| Crystal | Symmetry | Case | Theory | Theoretical smallest direct gap [eV] |
|---|---|---|---|---|
| In4Se5S | Pm | on the lattice of Sc4Se5S | DD-RSH-CAM | 1.416 |
| monoclinic KMgCuS2 | P2/c | +1.5% shear strain between [001] and [010] | MS-B86bl | 2.729 |